First-principles data

Formula; Space group; Case; Functional; Result
BaPtZnIn; R3m; -; r2SCAN; "density of states within about 0.2 eV of the Fermi level 0.435 states/eV per atom; mean Fermi velocity 5.106 10⁵ m/s"
CaAu4Ag2; I4/mmm; -; r²SCAN-L; density of states within about 0.2 eV of the Fermi level 0.316 states/eV per atom
Si3CSn2; Cm; (010) surface, 5.8 Å film; PBEsol; density of states within about 0.2 eV of the Fermi level 0.356 states/eV per atom
HfAu2Zn; Fm-3m; (110) face, film 9.2 angstroms in thickness; r2SCAN; density of states within about 0.2 eV of the Fermi level 0.530 states/eV per atom